hexagonal silicon carbide in P6_3/mmc / PET-MAD-S 1.6 (machine-learned potential) / energy difference ΔE with respect to the wurtzite phase: 876.5 meV per atom